Simulation summary

| compound | system | theory | remark | binding energy (positive if bound) relative to interstitial H 6.2 Å into the orthorhombic Hf0.5Zr0.5O2 (Fermi level at the CBM of orthorhombic Hf0.5Zr0.5O2) [eV] |
|---|---|---|---|---|
| H-decorated V_O near the interface between the (100) face of orthorhombic Hf0.5Zr0.5O2 and amorphous SiO2 | 1.8 Å into the orthorhombic Hf0.5Zr0.5O2 from interface 2 | HSE | one site in one model; not checked against measurements | -0.49 |